{"compound": "saddle point for H migration into the Si/Ti-terminated (0001) surface of Ti5Si3", "system": "θ_H = 2.1 atoms/nm², between the lowest surface minimum and the lowest subsurface minimum at depth ≤ 2.15 Å", "method": "rev-vdW-DF2", "H height above the topmost atoms of the clean surface [angstrom]": -0.95, "r(H–nearest Ti) [angstrom]": 1.97, "H Bader charge [e]": -0.73}
{"compound": "atomic H on the W(100) surface", "system": "1.2 H atoms/nm², most stable site", "method": "rev-vdW-DF2", "H height above the topmost atoms of the clean surface [angstrom]": 1.42, "r(H–nearest W) [angstrom]": 1.92, "H Bader charge [e]": -0.43}